Calculated properties

IrSi2 [Pnnm] by PBEsol -> B_0 185 GPa
orthorhombic scandium yttrium nitride (ScYN2) [Pmmn, #59] by PET-OMAD-S (machine-learned potential) -> B_0 175 GPa
monoclinic Al2 As1 In4 P1 Sb4 [C2, #5] by SevenNet-0+D3(BJ) (machine-learned potential) -> B_0 50 GPa
KAsF4 [C2] by PET-MAD-S 1.6 (machine-learned potential) -> B_0 20 GPa